With PBEsol on HSE06 bands with spin–orbit coupling, we obtain for Al2AsSb (P-4m2) (+0.75% equibiaxial strain in (001)) (remark: doubtful) a μ_p at 300 K (isotropic average) of 351.8 cm²/(V s), an in-plane averaged hole mobility μ_h (strained plane, T = 300 K) of 379.8 cm²/(V s) and a hole mobility μ_⊥ at 300 K (perpendicular to the strain plane) of 296.0 cm²/(V s).
Calculations on tetragonal PbTiO3 (P4mm) with PBEsol on HSE06 bands with spin–orbit coupling yield a μ_p at 300 K (isotropic average) of 74.83 cm²/(V s), a μ_h,ab (300 K) of 94.09 cm²/(V s), a hole mobility parallel to c at T = 300 K of 36.31 cm²/(V s), an in-plane averaged hole mobility μ_h (strained plane, T = 300 K) of 94.09 cm²/(V s) and a hole mobility μ_⊥ at 300 K (perpendicular to the strain plane) of 36.31 cm²/(V s).
With PBEsol on HSE06 bands with spin–orbit coupling, we obtain for AlBAs2 (P-4m2) (remark: doubtful) a μ_p at 300 K (isotropic average) of 829.5 cm²/(V s), a hole mobility parallel to c at T = 300 K of 759.2 cm²/(V s) and a hole mobility μ_⊥ at 300 K (perpendicular to the strain plane) of 759.2 cm²/(V s).
Calculations on B3N2P (I-4m2) with PBEsol on HSE06 bands with spin–orbit coupling (remark: doubtful) yield a μ_p at 300 K (isotropic average) of 118.9 cm²/(V s), a μ_h,ab (300 K) of 159.3 cm²/(V s) and a hole mobility μ_⊥ at 300 K (perpendicular to the strain plane) of 159.3 cm²/(V s).